DFT results

[PET-OMAD-S (machine-learned potential)] GeSi11 (space group Pmm2): bulk modulus K = 86 GPa
[MACE-MPA-0 (machine-learned potential)] HgZrO2Se (space group P4/mmm): lowest zone-center optical phonon frequency (negative if imaginary) = -184.4 1/cm
[PBE] MoCu2Al (space group F-43m): ρ = 7.482 g/cm3, nearest-neighbor distance averaged over all atoms = 2.622 Å, lattice constant a = 6.055 Å, ⟨dNN⟩ (Mo site, 8-fold coordination) = 2.622 Å
[PBEsol] Zr2CaSrO6 (space group Pmm2): electron band mass = 0.63 m_e